| compound | system | method | remark | result |
|---|---|---|---|---|
| GaN(0001), with three Cl for every four top Ga atoms | etch step *GaCl2 + HF(g) → *GaCl2-F + H (on 1 N) (HF splitting its H-F bond), 1.05 nm² surface cell | rev-vdW-DF2//r²SCAN+rVV10 | not checked against measurements; a barrierless path may exist; a higher saddle may lie on the way; the polar slab has an unscreened field; the saddle covers only a later part of the step | intrinsic activation energy (relative to the adsorbed reactant) 1.50 eV; transition-state energy relative to the separated reactants 1.22 eV; overall activation barrier (maximum energy increase from any state to a subsequent one) 1.50 eV |
| clean InP(110) | reaction MoO2Cl2 → MoO2Cl* + Cl* (dissociative adsorption), 1.47 nm² surface cell | rev-vdW-DF2//r²SCAN+rVV10 | r2SCAN+rVV10 missed its lab check on barriers | activation barrier from the adsorbed state 0.07 eV; transition-state energy relative to the separated reactants -1.27 eV; backward reaction barrier 0.45 eV |
| clean TiN(100) | reaction MoOCl4 → MoOCl3* + Cl* at a full inhibitor layer of butylphosphonic acid (bound by BuPO3H2 → PC4H10O3* + ½ H2; 5.6 per nm²), 1.78 nm² supercell | r²SCAN+rVV10 | not checked against measurements; a surface atom is drawn up, over an unknown barrier; from a constrained structure, not a true saddle; its electronic state is in doubt; the adsorbed precursor is ionized, so this holds only at about one per cell | E_a from the adsorbed state 6.04 eV |
| Si(100)-(2×1), with one F on each dimer atom | etch step (*Si)2(*SiF)SiF + HF(g) → (*Si)2SiF2 + *SiHF (HF breaking the Si-Si dimer bond), 1.18 nm² cell | HSE06-D3(BJ)//r²SCAN+rVV10 | r2SCAN+rVV10 missed its lab check on barriers | intrinsic activation energy (relative to the adsorbed reactant) 1.49 eV; transition-state energy relative to the separated reactants 1.27 eV; backward reaction barrier 2.68 eV; overall activation barrier (maximum energy increase from any state to a subsequent one) 1.49 eV |
| methylated a-SiO₂ representing SiOCH, with surface densities of 2.8 nm⁻² for Si-CH₃ and 1.4 nm⁻² for OH | reaction OH* + OctSH → C8H17S* + H2O (OctSH = 1-octanethiol), 2.90 nm² supercell | rev-vdW-DF2//r²SCAN+rVV10 | r2SCAN+rVV10 missed its lab check on barriers; one patch of a glass that a learned potential made; the slab may have a lower form | E_a from the adsorbed state 1.52 eV; transition-state energy relative to the separated reactants 0.68 eV |
| clean Mo(110) | reaction Mo(C6H6)2 → C12H11Mo* + H* (by C-H scission) at a full inhibitor layer of aniline (bound by aniline → C6H6N* + ½ H2; 2.6 per nm²), 1.54 nm² supercell | optB88-vdW//r²SCAN+rVV10 | not checked against measurements; an unconfirmed saddle; the inhibitors move aside, over an unknown barrier | E_a from the adsorbed state 1.79 eV |
| Ge(110):H (1 H per top Ge) | etch step (*Ge)(*GeH)2GeH + HF(g) + HF(g) → (*Ge)(*GeH)2GeF + HF(g) + H2(g) (HF replacing H, with a second HF as the proton's relay), 1.36 nm² surface cell | HSE06-D3(BJ)//r²SCAN+rVV10 with a ωB97M-V cluster correction | r2SCAN+rVV10 missed its lab check on barriers | energy barrier from the adsorbed reactants to the transition state 1.53 eV; transition-state energy relative to the separated reactants 1.10 eV; reverse barrier from the adsorbed products 1.88 eV |
| H-covered Si(110) surface, apart from the reacting sites | reaction AsH3(g) → AsH2* + H* (dissociative adsorption; AsH2 goes to the Si atom and H to the Ge atom) at two bonded surface atoms (bare Si and bare Ge), 1.25 nm² surface cell | HSE06-D3(BJ)//r²SCAN+rVV10 with a CCSD(T) cluster correction | r2SCAN+rVV10 missed its lab check on barriers | activation barrier from the adsorbed state 0.73 eV; transition-state energy relative to the separated reactants -0.10 eV; backward reaction barrier 2.12 eV |
| (110)-oriented ZnF₂ surface | ligand transfer F* + SiHCl(CH3)2 → Cl* + SiHF(CH3)2, which hands Cl to a top Zn atom (originally bonded to 5 F), 1.65 nm² surface cell | RPBE//r²SCAN+rVV10 | r2SCAN+rVV10 missed its lab check on barriers | intrinsic activation energy (relative to the adsorbed reactant) 0.84 eV; transition-state energy relative to the separated reactants 0.81 eV; reverse barrier from the adsorbed products 0.62 eV |
| otherwise H-saturated 4H-SiC(112̄0) | reaction SiCl4(g) → SiCl3* + Cl* (dissociative adsorption; SiCl3 goes to the C atom and Cl to the Si atom) at two bonded surface atoms (bare Si and bare C), 1.07 nm² surface cell | RPBE//r²SCAN+rVV10 | r2SCAN+rVV10 missed its lab check on barriers | activation barrier from the adsorbed state 0.83 eV; transition-state energy relative to the separated reactants 1.10 eV; backward reaction barrier 1.14 eV; effective energy barrier (largest climb from any state to any later state on the path) 1.10 eV |
| clean W(110) | reaction Br* + H* → HBr (ligand's removal by adsorbed hydrogen; following HBr → Br* + H*), 1.13 nm² surface cell | rev-vdW-DF2//r²SCAN+rVV10 | not checked against measurements; no saddle was found | energy barrier 2.91 eV |
| a-Al₂O₃ with 7.2 F atoms/nm² | etch step *AlF2 + HCl(g) → *AlF2-Cl + H (on 1 O) (HCl splitting its H-Cl bond), initial bonded neighbors of the site's Al atom: F 1.65 Å, F 1.72 Å, O 1.79 Å, O 1.82 Å, 1.11 nm² slab cell | r²SCAN+rVV10 | not checked against measurements; one patch of a glass that a learned potential made; one site of one small amorphous model; the surface is metastable, as it has a lower form | energy barrier from the adsorbed reactants to the transition state 0.83 eV; transition-state energy relative to the separated reactants 0.15 eV; ΔE‡_rev 0.43 eV |
| (0001)-oriented LaF₃ surface | ligand transfer F* + AlCl(CH3)2 → Cl* + AlF(CH3)2, which hands Cl to a top La atom (originally bonded to 9 F), 1.33 nm² surface cell | RPBE//r²SCAN+rVV10 | r2SCAN+rVV10 missed its lab check on barriers; a higher saddle may lie on the way; a lower path may exist; the saddle may be that of another motion | intrinsic activation energy (relative to the adsorbed reactant) 0.45 eV; transition-state energy relative to the separated reactants -0.20 eV; reverse barrier from the adsorbed products 0.85 eV; maximum energy climb along the path through desorption, from any state to a later one 0.90 eV |
| OH-terminated amorphous HfO₂ (6.7 OH nm⁻²) | reaction toluidine → toluidine* (which only swaps a proton with the surface; toluidine = p-toluidine), 1.19 nm² supercell | ωB97M-V//r²SCAN+rVV10 | r2SCAN+rVV10 missed its lab check on barriers; one patch of a glass that a learned potential made; the step only swaps a proton, and leaves the molecule whole | E_a from the adsorbed state 1.27 eV; transition-state energy relative to the separated reactants -0.39 eV |
| clean Ru(0001) | reaction acetone → C3H5O* + H* (by C-H scission), 1.01 nm² supercell | RPBE//r²SCAN+rVV10 | r2SCAN+rVV10 missed its lab check on barriers | E_a from the adsorbed state 0.46 eV; transition-state energy relative to the separated reactants 0.72 eV |
| OH-terminated amorphous Ta₂O₅ (4.7 OH nm⁻²) | reaction OH* + BuPO3H2 → O2P(OH)Bu* + H2O (BuPO3H2 = butylphosphonic acid), 1.27 nm² supercell | HSE06-D3(BJ)//r²SCAN+rVV10 | r2SCAN+rVV10 missed its lab check on barriers; a higher saddle may lie on the way; a lower path may exist; one patch of a glass that a learned potential made; the slab has a lower form | E_a from the adsorbed state 0.09 eV; transition-state energy relative to the separated reactants -2.19 eV |